DFT results

Crystal, Symmetry, Functional, Result
EuBeH4, Pnma, DFT-r2SCAN, μ_Eu 6.65 μ_B
FeNi12Zn3, "P4/mmm, tetragonal", DFT-r2SCAN, μ_Fe 3.14 μ_B
Y3ScFe8, "R3m, rhombohedral", DFT-r2SCAN, μ_Sc -0.78 μ_B
NiPd2, C2/m, DFT-r2SCAN, μ_Ni 1.15 μ_B
monoclinic EuI2, -, r²SCAN+rVV10, μ_Eu 6.94 μ_B
Mn2TiGe, Fm-3m, DFT-r2SCAN, μ_Mn 3.16 μ_B; μ_Ti -1.19 μ_B; μ_Ge -0.05 μ_B
KAgMoCl6, "P-31c, trigonal", r²SCAN+U+rVV10, μ_Ag -0.04 μ_B; μ_Mo 1.54 μ_B
Pu3PbH, "Pm-3m, cubic", DFT-r2SCAN, μ_Pu 4.84 μ_B; μ_Pb -0.25 μ_B; μ_H 0.14 μ_B
AcAlPuO6, "P312, trigonal", DFT-r2SCAN, μ_Pu 2.07 μ_B; μ_O -0.07 μ_B
Na2CdMoF8, C2/m, r²SCAN+U, μ_Mo 1.10 μ_B
K2PuO2Cl4, "C2/m, monoclinic", r²SCAN+U, μ_Pu 1.63 μ_B; μ_O -0.11 μ_B
FeSn4, "I4/mmm, tetragonal", DFT-r2SCAN, μ_Fe 2.20 μ_B; μ_Sn -0.04 μ_B
Rh2CoSn, "I4/mmm, tetragonal", DFT-r2SCAN, μ_Rh 0.39 μ_B; μ_Co 2.13 μ_B
MgCrF4, "C2/c, monoclinic", r²SCAN+U, μ_Cr 3.11 μ_B
Mg2CrTi3S8, "R-3m, rhombohedral", DFT-r2SCAN, μ_Cr 2.96 μ_B; μ_Ti 0.77 μ_B
BaNiUSe3, "Cmcm, orthorhombic", r²SCAN+rVV10, μ_Ni -0.39 μ_B; μ_U 2.17 μ_B
BaPuS3, "Pnma, orthorhombic", r²SCAN+rVV10, μ_Pu 3.97 μ_B
Mn12Rh4N, "P2/m, monoclinic", DFT-r2SCAN, μ_N -0.06 μ_B
RbKPaBr6, P-31c, r²SCAN+rVV10, μ_Pa 0.97 μ_B
Ag3IrCl6F2, "C2/m, monoclinic", DFT-r2SCAN, μ_Ir 0.41 μ_B; μ_F 0.14 μ_B
Hf6MnGe2, P-62m, DFT-r2SCAN, μ_Mn 2.52 μ_B
Rh3PdPt3, R-3, DFT-r2SCAN, μ_Rh 0.97 μ_B; μ_Pd 0.37 μ_B; μ_Pt 0.36 μ_B
C14 TiZn2, "P6_3/mmc, hexagonal", DFT-r2SCAN, μ_Ti 1.09 μ_B
MgTa3Fe8, "P3m1, trigonal", DFT-r2SCAN, μ_Mg -0.13 μ_B
Ti2FeRh, "P4/mmm, tetragonal", DFT-r2SCAN, μ_Ti -0.47 μ_B; μ_Fe 1.88 μ_B; μ_Rh 0.24 μ_B
Tl2HgUBr8, P2/m, r²SCAN+U, μ_U 1.95 μ_B
Sr3MnN3, "P6_3/m, hexagonal", DFT-r2SCAN, μ_Mn 1.29 μ_B
MgFe6As4, "P-6m2, hexagonal", DFT-r2SCAN, μ_Mg -0.03 μ_B
K3Na2AgF9, C2/m, DFT-r2SCAN, μ_Ag 0.53 μ_B
TlCuAlF6, "C2, monoclinic", DFT-r2SCAN, μ_Cu 0.78 μ_B
Ni8RhIr2, "C2/m, monoclinic", DFT-r2SCAN, μ_Rh 0.89 μ_B; μ_Ir 0.65 μ_B
K3La2CeS6, "C2/m, monoclinic", r²SCAN+rVV10, μ_Ce 0.99 μ_B